Calculations on the (11-20) surface of AISe (AgInSe2) (#166) (t_film = 3.9 Å) with PBEsol yield a surface energy of 0.23 J/m2.

Calculations on PtAuAg2 (C2/m) with vdW-DF3-opt2 (remark: doubtful: it includes the strain energy of another functional's geometry) yield a formation energy of -0.03 eV/atom.